DFT results

Crystal & System & Theory & Remark & E$_{seg}$ at the most favorable segregation site, relative to a substitutional site in bulk Cu (negative if bound) [eV] \\
\hline
indium at the Σ27 (115)[1$\bar{1}$0] symmetric tilt boundary in face-centered cubic copper & Γ = 1/1.00 atoms/nm² & r²SCAN & this method missed its lab check & -0.66 \\